First-principles data

AgAlGeSe4 (I-4) | PET-OMat-S (machine-learned potential) (remark: without LO-TO splitting) | highest Γ-point phonon frequency: 347 cm⁻¹
ZnAg (P-3m1) | DFT-LDA | D(E) averaged from about 0.2 eV below to about 0.2 eV above E_F: 0.283 states/eV per atom | mean magnitude of the group velocity on the Fermi surface: 10.09 10⁵ m/s
La2AgF8 (C2/m) | HSE12 | D(E) averaged from about 0.4 eV below to about 0.4 eV above E_F: 0.236 states/eV per atom
Hf2SnSSe5 (P3m1), +2.4% uniaxial strain along [11-20] | r2SCAN+D3(BJ) | E_strain: 5.089 meV/atom | longitudinal stress in uniaxial tension (+) or compression (−): 2.646 GPa
ZnTiF6 (zinc fluorotitanate) (Fm-3m) | HSE | mean atomic volume: 14.7 Å³/atom
NaH4WNS4 (I-4) | rVV10 (remark: without LO-TO splitting) | highest Γ-point phonon frequency: 3183 cm⁻¹
Mg2MnI6 (C2/m) | DFT-LDA | calculated E_gap: 1.37 eV
LaRu2In2B (P4/mmm) | r²SCAN | ρλ along the c-axis: 27.53 10⁻¹⁶ Ω m²
LaIn2BiTe4 (P2/m) | PET-OMat-S (machine-learned potential) | mean atomic volume: 36.5 Å³/atom
Zn3SiAl (P63mc), on the lattice of Zn3GaAl | r²SCAN | mean nearest-neighbor separation: 2.754 angstrom | average Si-site bond length (12 nearest neighbors): 2.779 angstrom
TlTeS (Cmcm), at 4.5 GPa | MACE-MPA-0 (machine-learned potential) | mean atomic volume: 25.2 Å³/atom
FeN2 (iron pernitride) (Pnnm), on the lattice of RuN2 | HSE (remark: doubtful; without LO-TO splitting) | highest Γ-point phonon frequency: 1381 cm⁻¹
MgZn2SSe2 (I-4m2), +3% biaxial strain in the (100) plane | BEEF-vdW | calculated direct band gap: 1.478 eV
ordered Zr0.5Ti0.5Si (P21/m) | r²SCAN | mean atomic volume: 16.3 Å³/atom
CsRbBr2F2 (I4mm) | DFT-LDA | mean atomic volume: 26.5 Å³/atom
CaSb (P63/mmc) | DFT-LDA (remark: doubtful: it includes the strain energy of another functional's geometry) | E_form: -0.97 eV/atom
YScAl2N4 (R3m), -1.6% biaxial strain in the (10-10) plane | r²SCAN | E_strain: 8.180 meV/atom | average in-plane normal stress (+ tensile, − compressive): -7.662 GPa
Ti3MoAl4 (C2) | r²SCAN | mean atomic volume: 15.8 Å³/atom
Al2PtPd (P4/mmm) | DFT-LDA | D(E) averaged from about 0.2 eV below to about 0.2 eV above E_F: 0.328 states/eV per atom | mean magnitude of the group velocity on the Fermi surface: 9.347 10⁵ m/s
RbScS2 (P-3m1) | r²SCAN (remark: without LO-TO splitting) | highest Γ-point phonon frequency: 334 cm⁻¹
LaTaC2 (R-3m) | HSE | lowest Γ-point phonon frequency excluding acoustic modes (imaginary reported as negative): 99.50 cm⁻¹
PbSi5C4Ge2 (P3m1) | HSEsol | mean atomic volume: 14.4 Å³/atom
ordered Cd0.5Zn0.5Te (Pmm2), +2% biaxial strain in the (001) plane, other dimensions held | PET-OMat-S (machine-learned potential) (remark: without LO-TO splitting) | highest Γ-point phonon frequency: 170 cm⁻¹
Sr4CdHgAs4 (Cm), -1% biaxial strain in the (001) plane | r²SCAN | E_strain: 1.631 meV/atom | average in-plane normal stress (+ tensile, − compressive): -0.911 GPa
SrBaF4 (R-3m) | PET-MAD-S 1.6 (machine-learned potential) | shear modulus (VRH average): 30.80 GPa | Young's modulus (Voigt–Reuss–Hill average): 79.99 GPa | C11: 104.8 GPa | C12: 46.98 GPa | C13: 45.16 GPa | C33: 111.0 GPa
ZrSi (zirconium monosilicide) (Cmcm) | GGA-PBEsol | D(E) averaged from about 0.4 eV below to about 0.4 eV above E_F: 0.504 states/eV per atom
FrCsAgTlCl6 (F-43m) | HSE | calculated direct band gap: 0.776 eV
SnZrSe4 (I-4) | HSE | calculated direct band gap: 1.929 eV
Hf2Si (dihafnium silicide) (I4/mcm), +2.4% biaxial strain in the (001) plane, other dimensions held | r²SCAN | lowest Γ-point phonon frequency excluding acoustic modes (imaginary reported as negative): 102.7 cm⁻¹
Ge3S4Se2 (P3m1) | SOGGA11 (remark: doubtful: it includes the strain energy of another functional's geometry) | E_form: -0.08 eV/atom
ScTiNO2 (I212121) | HLE17 | hole eff. mass (directional harmonic avg.): 0.974 m_e
CsCl-type CoGa, +3% biaxial strain in the (111) plane | GGA-PBEsol (remark: without LO-TO splitting) | highest Γ-point phonon frequency: 261 cm⁻¹